{"formula": "wolframite-type MgMoO4", "sg": "P2/c", "xc": "r2SCAN+rVV10", "static relative permittivity": 14.2, "expt.": "MgMoO4 (C2/m): static permittivity = 7.07 (ceramic, microwave frequency)"}
{"formula": "RTA (RbTiO5As)", "xc": "r2SCANh", "static relative permittivity": 16.9}